Computed values

With DFT-r2SCAN, we obtain for PtMn (#221) (cell parameters taken from NiMn) a net magnetic moment μ of 2.25 μB/atom.